DFT results

harmonic transition-state theory on RPBE//rev-vdW-DF2 run on the reaction Ru(CH2CHCH2)2(cod)* → Ru(CH2CHCH2)2* + cod* on Ru(0001) precovered with 7.5 O per nm², 1.59 nm² cell, cod: 1,5-cyclooctadiene (remark: may be too fast, as any rise to the separated fragments isn't counted; the reactant is unbound in this method, so this means little) finished: 200 °C forward rate constant, log10(k/s⁻¹) = -6.8, 300 °C forward rate constant, log10(k/s⁻¹) = -3.3, 400 °C forward rate constant, log10(k/s⁻¹) = -0.8
harmonic transition-state theory on optB88-vdW//rev-vdW-DF2 run on reaction N2H4* → 2 NH2* on Ir(211) precovered with 1.6 (EtCp) per nm², slab area 1.82 × 10⁻¹⁴ cm² per cell (remark: the same calculation in rev-vdW-DF2 missed its lab check on clean surfaces' barriers) finished: 200 °C forward rate constant, log10(k/s⁻¹) = 12.2, 300 °C forward rate constant, log10(k/s⁻¹) = 12.4, 400 °C forward rate constant, log10(k/s⁻¹) = 12.6, log10 of the reverse rate coefficient in s⁻¹ per surface site at 300 °C, for unit coverages of the reacting species = -10.0
harmonic transition-state theory on rev-vdW-DF2 run on scission of surface-bound CH3C(O)2CC(O)O into surface-bound CH3C(O)O and CC(O)O on Rh(100) (remark: this method missed its lab check on barriers) finished: 200 °C forward rate constant, log10(k/s⁻¹) = 6.2, 300 °C forward rate constant, log10(k/s⁻¹) = 7.5, 400 °C forward rate constant, log10(k/s⁻¹) = 8.5, log10 of the reverse rate coefficient in s⁻¹ per surface site at 300 °C, for unit coverages of the reacting species = -2.0